Calculated properties

PET-OMat-S (machine-learned potential) predicts that Cr2Nb3 (No. 123) has a c44 of 16.66 GPa, a Poisson's ratio (Voigt–Reuss–Hill average) of 0.420, a polycrystalline P-wave velocity of 5.371 km s⁻¹, a polycrystalline transverse sound velocity of 1.990 km s⁻¹ and a θD from elastic constants of 268.9 K. optB86b-vdW predicts that CrNb7 (No. 139) has an atomic volume of 17.2 Å^3/atom. BEEF-vdW gives HgCu2SiSeS2Te (No. 8) a formation energy per atom of -0.26 eV/atom. mTASK predicts that C14H4S12 (No. 2) (biaxially strained by -3% in the (001) plane) has an electron effective mass of 2.45 m_0. GFN1-xTB (tight binding) predicts that ordered InP0.875Sb0.125 (No. 115) has an atomic volume of 27.4 Å^3/atom. r²SCAN+D3(BJ) predicts that C18H8N4O2 (No. 12) (under 6 GPa) has an orientationally averaged effective hole mass (harmonic average) of 1.530 m_0. r²SCAN predicts that MoAu5 (P-62m) (+2% biaxial strain in the (0001) plane, other dimensions held) has a N(E) within ~0.2 eV of EF of 0.547 states/eV per atom, a spin polarisation in the vicinity of the Fermi level of 13.38 %, a maximum site-projected spin moment of 1.436 Bohr magnetons, an elastic strain energy of 15.22 meV/atom and a mean in-plane stress σ∥ (positive = tensile) of 6.347 GPa. HSEsol predicts that CoCaSr2S6 (No. 14) (nonmagnetic calculation) has a N(E) within ~0.4 eV of EF of 0.277 states/eV per atom. GGA-PBEsol predicts that MoTi2HfC2N2 (No. 5) (C2-type ordering) has a N(E) within ~0.4 eV of EF of 0.361 states/eV per atom and a configurational energy (Imm2 ordering taken as zero) of -11.36 meV/atom. MS-B86bl predicts that GaZnNi2Fe4 (No. 115) has a N(E) within ~0.2 eV of EF of 0.570 states/eV per atom, a spin polarisation in the vicinity of the Fermi level of -22.97 % and a maximum site-projected spin moment of 2.659 Bohr magnetons. DFT-LDA predicts that SrAg2GeSi (I4mm) has a N(E) within ~0.2 eV of EF of 0.297 states/eV per atom. SevenNet-0 (machine-learned potential) predicts that Hf7Ca2O16 (No. 148) has a formation energy per atom of -3.53 eV/atom.